With BEEF-vdW, we obtain for ordered Fe2In0.5Ga0.5N [P-6m2] a formation energy of 0.12 eV/atom.
Calculations on Al3AgCd4 [P4/mmm] with r2SCAN+SOC yield a formation energy of 0.13 eV/atom.
Calculations on NiCuPt [P3m1] with N12 yield a formation energy of 0.04 eV/atom.
With PET-MAD-S 1.6 (machine-learned potential), we obtain for Ba2HfSTe2Se [Immm] a formation energy of -1.98 eV/atom.
Calculations on W3TiS6Se2 [R-3m] with HSE (remark: doubtful: it includes the strain energy of another functional's geometry) yield a formation energy of -0.58 eV/atom.
With LDA, we obtain for ordered Mg0.5Hg0.5Te [Amm2] a formation energy of -0.47 eV/atom.
With SOGGA, we obtain for Cu2PdSc2 [I4/mmm] (remark: doubtful: it includes the strain energy of another functional's geometry) a formation energy of -0.47 eV/atom.
Calculations on ordered Cd0.5Hg0.5S0.5Te0.5 [P3m1] with GGA-PBEsol yield a formation energy of -0.30 eV/atom.
With GGA-PBEsol, we obtain for AlCr2Ti2C3 MAX phase a formation energy of -0.57 eV/atom.
Calculations on ordered Mg0.2Cd0.4Hg0.4Se [I-4m2] with r²SCAN yield a formation energy of -0.69 eV/atom.
With RPA@r2SCAN, we obtain for NbAlF5 [Immm] (remark: doubtful: a missing or small moment may come from starting with too little spin, or none) a formation energy of -2.88 eV/atom.
With GGA-PBEsol, we obtain for W2CrCN2 [I4/mmm] a formation energy of -0.14 eV/atom.